Calculated properties

| Formula | Case | Theory | Mean Z* of Ta [e] | Mean Z* of Zr [e] | Mean Z* of O [e] | Mean Z* of N [e] |
|---|---|---|---|---|---|---|
| monoclinic (P21/c) ZrO2 with Ta on 6.25% of the cation sites and N on 3.12% of the anion sites | stress-free, one quasi-random Zr30Ta2O62N2 cell | r2SCAN+rVV10 | 6.09 | 5.33 | -2.67 | -3.26 |